Computed values

Within r²SCAN, the 12 non-hydroxyl O atoms (those within 4 Å of the defect) at interstitial H (charge +1; as a hydroxyl; nearest metals Zn at 2.4 Å, Zn at 2.4 Å, In at 2.7 Å, In at 2.7 Å and In at 2.7 Å) in reduced-density amorphous InGaZnO₄ (ρ = 5.24 g cm⁻³) (remark: not checked against measurements; a learned potential made the glass; without the cell's charged background, about 0.2 eV higher per unit of positive charge) is found to have a mean initial-state O 1s binding-energy shift (relative to the same atoms without the defect) of 0.12 eV.